alpha-zirconium(0001) surface, t$_{film}$ = 12.9 Å by revPBE => surface energy 1.49 J/m² [experimental value: Zr (α (hcp), P63/mmc): mean surface energy 1.9 J/m²]
ordered Sn$_{0.5}$Si$_{0.5}$C (space group P3m1), $\mathrm{Al_{Si}}$ (site 1 of 3), 1-in-9 replacement by DFT (PBEsol) => substitution energy 0.80 eV
MgZnS2 (space group R3m), (11-20) surface, 7.8 Å film by DFT (PBEsol) => electron affinity 3.41 eV
ordered GaTe$_{0.5}$Se$_{0.5}$ (space group P3m1), neutral $\mathrm{V_{Ga}}$ (site 4 of 8), 48-atom supercell, referenced to the pure elements by PET-MAD-S 1.6+D3(BJ) (machine-learned potential) => defect formation energy 1.89 eV
AgBiAsI (space group R3m) by r2SCAN+rVV10 (remark: doubtful) => calculated gap between filled and empty levels 0.356 eV
vanadium dioxide, (100) film, thickness ≈ 11 Å, Se substituted for the outermost O by DFT-LDA => mean distance to the nearest neighbour 1.900 Å, height between the outermost atoms 12.48 Å, distance from a replaced site to the nearest atom of the rest of the film 2.407 Å
LaNi2Si (space group R-3m), (11-20) surface, 4.0 Å film by DFT (PBEsol) => surface energy 1.65 J/m²
TaNbC2 (space group P-6m2), neutral Nb vacancy, 32-atom cell, from the pure elements by DFT (r2SCAN) (remark: doubtful) => defect formation energy 4.60 eV